Relaxed structures from a DFT study of a Si vacancy near the interface of SiO2 on 4H-SiC(1-100)

They can include metastable forms and reference structures, such as a clean host or a free molecule. Learned potentials proposed many of the starting structures, and made any amorphous part.

A periodic cell (C160H8O138Si223, charge -2, net moment 2 μB), relaxed in HSE06:
529
Lattice="12.3112 10.0772 0 -12.3112 10.0772 0 -0.1149 0.7693 25.09" pbc="T T T"
Si -4.685 5.166 0.203
Si 4.529 5.281 0.189
C -4.545 7.072 0.209
C 7.766 7.072 0.209
C -7.702 7.194 0.167
C 1.49 7.182 0.249
C 4.609 7.194 0.163
H -9.275 10.03 0.19
H 3.005 10.022 0.158
Si -4.686 15.246 0.202
Si 4.528 15.356 0.189
Si 1.48 5.293 0.33
Si 1.478 15.373 0.331
C 1.491 17.263 0.253
Si -1.562 5.144 0.373
C -1.568 7.036 0.38
Si -1.564 15.224 0.373
C -1.569 17.116 0.38
Si 3.028 2.785 1.136
C -3.159 4.54 1.142
Si -9.253 7.763 1.147
Si -6.143 7.769 1.07
Si 3.058 7.765 1.142
Si 6.168 7.773 1.071
Si 6.097 12.765 1.15
Si 3.027 12.862 1.132
C -3.16 14.618 1.143
C -6.235 14.654 1.06
C 6.075 14.654 1.06
Si -0.016 2.647 1.176
Si -3.127 2.693 1.244
C -0.009 4.534 1.187
C 3.036 4.677 1.193
Si -3.095 7.755 1.214
Si -0.03 7.758 1.198
Si 9.214 7.758 1.217
C -9.266 9.63 1.212
C -0.079 9.637 1.207
C 3.034 9.633 1.183
C -6.142 9.653 1.176
C -3.119 9.651 1.197
C 6.169 9.655 1.164
C 9.193 9.654 1.193
Si -0.016 12.726 1.174
Si -6.214 12.77 1.154
Si -3.126 12.774 1.244
C -0.011 14.613 1.187
C 3.033 14.757 1.192
Si -0.032 17.838 1.202
C -0.074 19.716 1.209
C 1.531 2.086 2.041
Si -7.718 10.28 2.037
Si 4.583 10.278 2.018
C -7.759 12.177 2.012
C 1.529 12.164 2.037
C 4.547 12.18 2
C -1.566 2.08 2.081
Si -10.811 10.27 2.06
Si -4.645 10.267 2.107
Si -1.588 10.263 2.111
Si 1.501 10.269 2.052
Si 7.661 10.264 2.109
Si 10.722 10.262 2.114
C -4.678 12.162 2.079
C -1.568 12.156 2.082
C 7.633 12.163 2.074
Si -6.201 5.214 2.887
Si -3.131 5.208 2.931
Si 6.111 5.222 2.888
C -6.161 7.115 2.862
C 3.054 7.137 2.921
C 6.151 7.117 2.86
Si -3.133 15.293 2.931
C 3.054 17.216 2.928
Si -0.026 5.199 2.961
Si 3.048 5.253 2.96
C -3.102 7.106 2.959
C -0.024 7.1 2.951
Si -0.029 15.279 2.962
Si 3.045 15.328 2.959
C -3.103 17.185 2.959
C -0.026 17.179 2.954
Si -1.573 2.699 3.846
Si 1.513 2.706 3.827
C -4.667 4.592 3.806
C -1.581 4.59 3.821
C 1.514 4.595 3.848
C 4.587 4.595 3.808
Si -4.646 7.732 3.823
Si -1.561 7.731 3.846
Si 1.517 7.747 3.833
Si 7.663 7.744 3.831
Si -7.707 7.751 3.792
Si 4.604 7.763 3.796
C -10.812 9.635 3.833
C -7.715 9.64 3.813
C 1.497 9.634 3.824
C 4.581 9.646 3.769
C 7.661 9.624 3.847
Si -7.74 12.788 3.806
Si -4.66 12.787 3.84
Si -1.569 12.78 3.844
Si 1.516 12.781 3.824
Si 4.572 12.78 3.802
Si 7.644 12.776 3.842
C -4.668 14.671 3.809
C -1.585 14.665 3.822
C 1.511 14.673 3.847
C 4.582 14.678 3.806
Si 1.511 17.824 3.836
C -4.643 9.621 3.856
C -1.576 9.62 3.861
C 10.733 9.623 3.859
Si -1.568 17.813 3.855
Si -0.039 0.181 4.738
C -0.029 2.081 4.716
Si 6.109 10.247 4.744
Si -9.264 10.26 4.708
Si -6.187 10.264 4.716
Si -3.108 10.258 4.742
Si -0.029 10.26 4.728
Si 3.056 10.254 4.704
C -9.266 12.156 4.704
C -6.199 12.156 4.694
C -3.112 12.155 4.721
C -0.03 12.158 4.712
C 3.042 12.156 4.698
C 6.103 12.155 4.678
C 9.199 12.157 4.715
Si 9.174 10.262 4.758
Si -4.654 5.215 5.595
Si -1.571 5.227 5.601
Si 1.51 5.228 5.623
Si 4.588 5.235 5.586
C -7.714 7.124 5.574
C -4.643 7.114 5.593
C -1.562 7.118 5.612
C 1.512 7.12 5.61
C 4.596 7.109 5.569
C 7.666 7.12 5.594
Si -4.657 15.318 5.594
Si -1.576 15.302 5.603
Si 1.505 15.303 5.623
Si 4.588 15.301 5.587
C -1.562 17.181 5.615
C 1.511 17.197 5.614
C 6.033 9.616 6.402
C 9.361 9.576 6.443
Si -0.036 2.704 6.491
C -3.096 4.601 6.478
C -0.039 4.596 6.498
C 3.054 4.591 6.496
Si -6.177 7.74 6.476
Si -3.103 7.739 6.493
Si -0.027 7.744 6.503
Si 9.193 7.749 6.508
Si 3.07 7.752 6.478
Si 6.139 7.822 6.475
C -9.258 9.63 6.483
C -6.179 9.629 6.483
C -3.101 9.629 6.506
C -0.041 9.631 6.499
C 3.023 9.636 6.482
Si 6.117 12.747 6.452
Si -9.268 12.783 6.475
Si -6.187 12.788 6.462
Si -3.104 12.787 6.494
Si -0.035 12.782 6.487
Si 3.046 12.774 6.473
Si 9.217 12.768 6.492
C -6.192 14.668 6.465
C -3.109 14.671 6.484
C -0.044 14.67 6.499
C 3.049 14.672 6.493
C 6.112 14.668 6.459
Si -0.037 17.822 6.508
Si 3.059 17.818 6.485
C -0.016 19.709 6.509
Si 4.635 10.242 7.321
C -7.721 12.153 7.325
C 4.579 12.152 7.321
C 7.665 12.341 7.346
C -1.553 2.089 7.402
C 1.501 2.078 7.358
Si -10.8 10.261 7.379
Si -7.719 10.259 7.355
Si -4.64 10.263 7.371
Si -1.563 10.265 7.394
Si 1.506 10.258 7.369
Si 10.744 10.268 7.421
C -4.649 12.155 7.351
C -1.564 12.164 7.394
C 1.492 12.155 7.354
C -6.165 7.111 8.243
C 6.156 7.128 8.238
Si -6.182 15.326 8.228
Si 6.128 15.288 8.229
Si -3.104 5.219 8.261
Si -0.049 5.225 8.281
Si 3.06 5.229 8.279
C -3.098 7.118 8.267
C -0.035 7.118 8.287
C 3.067 7.119 8.266
Si -3.104 15.315 8.264
Si -0.05 15.304 8.281
Si 3.058 15.295 8.28
C -3.094 17.193 8.274
C -0.035 17.194 8.29
C 3.064 17.192 8.27
Si 1.488 2.697 9.125
C -4.652 4.595 9.102
C 1.493 4.588 9.145
Si -7.686 7.727 9.138
Si -4.634 7.743 9.147
Si 1.522 7.745 9.145
Si 4.641 7.746 9.128
Si 7.686 7.813 9.14
C -7.71 9.613 9.119
C -4.628 9.63 9.141
C 4.609 9.619 9.11
Si -7.714 12.788 9.074
Si -4.647 12.791 9.116
Si 1.491 12.771 9.12
Si 4.604 12.768 9.067
Si 7.671 12.753 9.125
C -4.655 14.671 9.093
C 1.49 14.663 9.145
Si -1.563 2.708 9.189
C -1.58 4.605 9.211
C 4.614 4.596 9.161
Si -1.578 7.746 9.179
C -10.802 9.629 9.159
C -1.553 9.636 9.173
C 1.504 9.63 9.152
C 7.725 9.614 9.247
C 10.774 9.638 9.192
Si -1.558 12.791 9.181
C -1.582 14.679 9.209
C 4.61 14.666 9.163
Si -1.585 17.833 9.182
Si 1.514 17.819 9.15
Si 6.186 10.25 9.944
C -9.253 12.123 9.905
C -6.199 12.145 9.949
C 3.055 12.121 9.901
Si -9.246 10.226 10.004
Si 3.082 10.222 9.988
Si -6.179 10.264 9.984
Si -3.092 10.274 10.038
Si 9.199 10.261 10.035
C 6.111 12.143 9.953
C -3.115 12.155 10.012
C 9.208 12.156 10.03
C -0.008 2.097 10.108
Si -0.016 10.268 10.076
C -0.013 12.172 10.101
Si -0.021 20.345 10.088
Si -4.659 5.23 10.838
Si -4.658 15.322 10.836
Si 1.485 5.236 10.908
C -7.642 7.11 10.925
C -4.627 7.134 10.934
C 1.521 7.125 10.925
C 4.672 7.115 10.921
C 7.687 7.121 10.938
Si 1.484 15.311 10.909
C 1.521 17.201 10.929
Si 4.655 5.227 10.967
Si -1.596 5.254 11.013
C -1.598 7.15 10.989
Si -1.595 15.338 11.012
Si 4.654 15.29 10.968
C -1.598 17.228 10.992
Si -9.272 12.777 11.598
Si 3.041 12.771 11.593
C 3.038 4.586 11.731
Si 6.074 12.742 11.692
Si -6.24 12.754 11.697
C 3.035 14.661 11.732
C -3.19 4.564 11.784
Si 3.121 7.698 11.758
Si -6.133 7.804 11.821
Si -0.025 7.759 11.799
Si 6.188 7.815 11.817
C -9.229 9.566 11.789
C 3.077 9.568 11.78
C -6.169 9.678 11.752
C -3.086 9.696 11.83
C 6.134 9.685 11.758
Si -3.1 12.764 11.78
Si 9.214 12.758 11.788
C -6.102 14.621 11.844
C -3.189 14.637 11.775
C 6.209 14.623 11.848
Si -0.032 17.84 11.804
Si 3.113 17.769 11.765
Si -0.01 2.75 11.917
C -0.042 4.648 11.921
Si -3.134 7.82 11.863
C -0.016 9.624 11.877
C 9.25 9.703 11.864
Si -0.009 12.827 11.911
C -0.045 14.723 11.92
Si -3.14 17.906 11.868
C -0.009 19.703 11.891
C 1.621 2.051 12.645
Si -7.714 10.28 12.638
Si 4.598 10.276 12.636
C 1.618 12.127 12.64
C -7.792 12.169 12.579
C -4.705 12.199 12.623
C 4.516 12.17 12.578
C 7.606 12.199 12.629
C -1.566 2.093 12.717
Si -10.735 10.222 12.681
Si 1.578 10.222 12.669
Si -4.659 10.335 12.656
Si 7.654 10.327 12.655
C -1.573 12.162 12.702
Si -1.544 10.293 12.778
Si 10.767 10.295 12.8
O -3.618 4.947 13.137
O -3.611 15.009 13.132
O 3.278 6.924 13.216
O 3.282 16.997 13.22
O -0.075 7.1 13.303
O -0.07 17.176 13.307
Si 2.989 5.336 13.429
Si 2.987 15.407 13.431
O -5.924 7.51 13.454
O 6.386 7.506 13.457
O -3.336 7.572 13.498
Si -5.155 14.522 13.496
Si 7.153 14.517 13.5
O -3.337 17.641 13.508
Si 0.086 5.505 13.602
Si 0.084 15.582 13.601
H -1.629 2.488 13.739
H -1.641 12.554 13.725
O 2.127 2.525 13.928
O 2.122 12.6 13.924
O -4.997 12.911 13.862
O 7.316 12.912 13.87
H -7.67 9.833 14.045
H 4.597 9.845 14.051
Si -8.546 12.86 14.106
Si 3.762 12.853 14.101
O 1.566 5.248 14.18
O -10.566 9.723 14.219
O -4.698 9.732 14.175
O 1.723 9.721 14.209
O 7.61 9.732 14.182
O 1.564 15.323 14.181
O 3.997 4.406 14.313
Si -4.65 8.106 14.318
Si 7.658 8.107 14.318
O 3.994 14.479 14.315
O -1.487 9.838 14.36
O 10.857 9.859 14.388
O -5.682 5.118 14.839
O -0.909 5.093 14.81
O -5.675 15.189 14.841
O -0.913 15.169 14.807
O -8.115 12.171 15.479
O 4.187 12.169 15.479
Si 1.768 9.01 15.649
O 2.796 7.75 15.74
O 2.809 17.828 15.745
Si 1.778 19.087 15.659
O -4.649 7.835 15.915
O 7.663 7.834 15.92
Si -1.118 9.423 15.883
Si -1.108 19.501 15.904
O 0.244 8.539 15.96
O 0.257 18.616 15.976
Si -0.956 4.68 16.368
Si -0.964 14.764 16.367
Si -6.198 15.243 16.359
Si 6.115 15.237 16.36
O -1.267 3.094 16.456
O -7.221 6.414 16.466
O 5.082 6.414 16.453
O -1.282 13.18 16.458
O -2.345 8.688 16.606
O -2.339 18.76 16.614
O -10.004 10.105 16.745
O 2.295 10.104 16.738
Si -8.309 7.532 16.83
Si 3.994 7.533 16.821
O -0.795 10.703 16.797
O 11.524 10.69 16.84
Si -8.101 12.921 16.909
Si 4.203 12.922 16.905
O -6.818 13.872 16.953
O 5.49 13.869 16.953
O 2.967 3.854 17.117
O 0.464 4.925 17.147
O -2.165 5.44 17.105
O -7.666 9.027 17.094
O 4.634 9.029 17.084
O 2.963 13.937 17.113
O 0.457 15.007 17.144
O -2.172 15.527 17.101
O -4.871 5.261 17.229
Si -3.798 8.357 17.227
Si 8.514 8.359 17.227
O -4.878 15.349 17.236
Si -0.602 2.039 17.484
Si -0.608 12.117 17.47
O 0.947 2.424 17.733
Si -8.698 10.155 17.711
Si 3.602 10.155 17.702
O 0.94 12.505 17.72
Si 1.538 14.006 17.844
Si 1.543 3.925 17.851
O -8.104 11.65 17.919
O 4.192 11.651 17.917
Si -3.509 5.53 17.998
O -4.525 9.638 17.967
O 7.788 9.64 17.967
Si -3.513 15.614 18
O 3.264 7.115 18.211
O 3.266 17.196 18.219
O -3.635 7.139 18.32
O -3.636 17.221 18.328
O -1.271 2.17 18.941
O -1.271 12.225 18.932
O -3.443 4.371 19.149
O -3.444 14.448 19.144
O -9.101 9.611 19.185
O 3.2 9.607 19.176
O 1.813 4.334 19.388
O 1.807 14.412 19.382
Si 3.34 8.031 19.547
Si -4.299 10.209 19.503
Si 8.013 10.209 19.503
Si -8.97 8.033 19.554
O -2.73 9.8 19.644
O 9.583 9.806 19.645
O -4.431 11.87 19.782
O 7.88 11.871 19.785
O 4.814 7.783 20.145
O -7.498 7.781 20.156
Si -3.767 13.339 20.312
Si 8.544 13.338 20.317
O -0.611 8.186 20.36
O -0.611 18.267 20.363
Si -1.038 2.186 20.541
O 2.083 7.638 20.454
O -5.309 9.324 20.47
O 7.004 9.322 20.47
Si -1.038 12.257 20.533
O 2.082 17.719 20.459
Si -1.642 9.391 20.762
Si -1.642 19.473 20.764
Si 1.207 4.356 20.885
Si 1.203 14.435 20.879
O 0.186 3.112 21.029
O 0.184 13.188 21.018
O -2.419 2.813 21.096
O 0.404 5.762 21.055
Si 0.621 7.369 21.073
Si -6.21 8.08 21.078
Si 6.1 8.078 21.074
O -0.788 10.742 21.055
O 11.525 10.747 21.055
O -2.417 12.887 21.086
O 0.401 15.841 21.051
Si 0.618 17.448 21.075
O -5.386 6.69 21.255
O 6.923 6.687 21.251
O -4.537 14.273 21.431
O 7.77 14.273 21.432
O 2.431 4.157 21.958
O -2.628 8.976 21.962
O 9.683 8.979 21.962
O 2.426 14.239 21.954
Si -4.519 5.657 22.173
Si -4.519 15.736 22.172
O -3.08 16.515 22.35
O -3.079 6.434 22.352
O -6.833 8.363 22.533
O 5.472 8.354 22.527
O 0.636 7.911 22.578
O 0.636 17.988 22.581
Si -2.937 7.891 23.085
O -9.376 8.984 23.139
O 2.934 8.987 23.138
Si -2.938 17.971 23.085
Si 2.739 4.515 23.51
Si 2.734 14.598 23.507
Si -7.839 8.939 23.635
Si 4.473 8.939 23.632
O -4.997 5.475 23.722
Si 1.407 8.8 23.666
O -11.55 10.307 23.701
O 0.754 10.305 23.699
O 4.978 10.498 23.743
O -4.995 15.551 23.721
Si 1.407 18.878 23.668
O 4.089 5.423 23.766
O -7.341 10.499 23.757
O 4.085 15.505 23.764
O 1.454 5.426 23.919
O -4.309 8.235 23.923
O 8 8.235 23.921
O -1.824 10.948 23.913
O -4.665 10.978 23.882
O 7.653 10.983 23.874
O 10.494 10.951 23.912
O 1.451 15.51 23.917
H -1.626 5.505 24.05
O -1.664 8.11 24.064
H -1.63 15.58 24.051
O -1.665 18.191 24.064
Si -0.331 1.039 24.589
O 2.856 3.267 24.577
Si -0.336 11.114 24.588
Si -6.138 11.197 24.58
Si 6.178 11.196 24.572
Si -3.244 11.285 24.628
Si 9.071 11.286 24.627
O 2.848 13.349 24.571
O -0.091 2.655 24.784
O -0.1 12.731 24.783
O -6.35 12.803 24.764
O 5.963 12.804 24.756
O -3.234 12.904 24.833
O 9.085 12.907 24.83
